MACE-MPA-0 (machine-learned potential) run on Ti₂NbSiGe₅ [C2], P = 4 GPa finished: atomic volume = 15.4 Å3/atom
LDA run on Cl3F [Cmc21] finished: CBM effective mass = 1.65 m₀
r2SCAN+D3(BJ) run on C7H8O2Te [P-1], at 1 GPa finished: a-axis lattice constant = 7.595 angstrom, b = 7.831 angstrom, unit-cell parameter c = 7.847 angstrom, ρ = 2.360 g/cc, mean nearest-neighbor separation = 1.201 angstrom, minimum first-shell distance around O = 1.238 angstrom
SCAN run on TaCo₃ [P6₃/mmc] (remark: doubtful: it includes the strain energy of another functional's geometry) finished: ΔE relative to R-3m = 5.77 meV atom⁻¹
GGA-PBEsol run on Sc₄CSeS₂ [Cmme] finished: bulk modulus K = 107 GPa
GGA-PBEsol run on La₂PtCuAl₄ [Amm2] (remark: without LO-TO splitting) finished: highest Γ-point phonon frequency = 361 1/cm
r2SCAN+D3(BJ) run on V₃Te₂Se₄ [Cm], -2% [010] uniaxial strain finished: atomic volume = 21.1 Å3/atom
HSE06 run on La₃Au₂Ga₂ [C2/m] finished: E_f = -0.75 eV per atom